Simulation summary

BaTeCl [C2/m] / SevenNet-l3i5 (machine-learned potential) (remark: doubtful: it relaxed to a cell whose proportions differ from the given one's by over 8%) / formation enthalpy -1.89 eV per atom
TiZnAl [P6$_{3}$/mmc] / GGA-PBEsol / formation enthalpy -0.33 eV per atom
GaAl$_{6}$P$_{7}$ [R3m] / r2SCAN meta-GGA / formation enthalpy -0.72 eV per atom
Ba$_{4}$Mg$_{4}$AlGa$_{3}$ [I4mm] / r2SCAN meta-GGA / formation enthalpy -0.32 eV per atom